Computed values

With SevenNet-l3i5 (machine-learned potential), we obtain for Sc2NS (space group R-3m) a shear modulus (Hill average) of 79.63 GPa, a Young's modulus (Hill average) of 196.2 GPa, an elastic constant C11 of 218.1 GPa, an elastic constant C12 of 59.87 GPa, an elastic constant C13 of 79.02 GPa and an elastic constant C33 of 230.2 GPa.

With PET-MAD-S 1.6 (machine-learned potential), we obtain for magnesium thioindate (space group P-42m, #111) a shear modulus (Hill average) of 18.71 GPa, a Young's modulus (Hill average) of 48.39 GPa, an elastic constant C11 of 54.07 GPa, an elastic constant C12 of 37.79 GPa, an elastic constant C13 of 29.66 GPa and an elastic constant C33 of 50.41 GPa.

Calculations on FeCu4S4 (space group I-42m) with PET-OMat-S (machine-learned potential) yield a shear modulus (Hill average) of 26.38 GPa, a Young's modulus (Hill average) of 70.85 GPa, an elastic constant C11 of 103.4 GPa, an elastic constant C12 of 57.64 GPa, an elastic constant C13 of 62.97 GPa and an elastic constant C33 of 102.3 GPa.

With PET-OMAD-S (machine-learned potential), we obtain for ordered Sc0.625In0.375N (space group Pmmm, #47) a shear modulus (Hill average) of 120.6 GPa, a Young's modulus (Hill average) of 298.4 GPa, a Poisson's ratio (Hill average) of 0.237, a longitudinal speed of sound in a polycrystal of 7.613 km/s, a transverse speed of sound in a polycrystal of 4.467 km/s and an elastic Debye temperature of 649.4 K.

Calculations on ordered Sr2SBr0.5Cl1.5 (space group Cm, #8) with PET-MAD-S 1.6 (machine-learned potential) yield a shear modulus (Hill average) of 12.39 GPa, a Young's modulus (Hill average) of 30.91 GPa, a Poisson's ratio (Hill average) of 0.247, a longitudinal speed of sound in a polycrystal of 3.390 km/s, a transverse speed of sound in a polycrystal of 1.965 km/s and an elastic Debye temperature of 206.5 K.

With PET-OMAD-S (machine-learned potential), we obtain for Cd6SnO8 (space group Fm-3m, #225) a shear modulus (Hill average) of 47.12 GPa, a Young's modulus (Hill average) of 125.4 GPa, an elastic constant C11 of 182.7 GPa, an elastic constant C12 of 93.53 GPa, an elastic constant C44 of 48.87 GPa and a Poisson's ratio (Hill average) of 0.331.

Calculations on Cs3SbF6 (space group R3, #146) with PET-MAD-S 1.6 (machine-learned potential) yield a shear modulus (Hill average) of 5.60 GPa, a Young's modulus (Hill average) of 15.60 GPa, an elastic constant C11 of 39.24 GPa, an elastic constant C12 of 26.67 GPa, an elastic constant C13 of 14.46 GPa and an elastic constant C33 of 33.94 GPa.

Calculations on CdHg3Zn2Se6 (space group Cm, #8) with DFT-PBEsol yield a shear modulus (Hill average) of 17.27 GPa, a Young's modulus (Hill average) of 46.86 GPa, a highest zone-centre vibration of the computed cell of 214.4 cm⁻¹, an energy of mixing from Hg2ZnSe3 and Cd2ZnSe3 in the P3m1 structure of 1.412 meV/atom, a Poisson's ratio (Hill average) of 0.356 and a longitudinal speed of sound in a polycrystal of 3.352 km/s.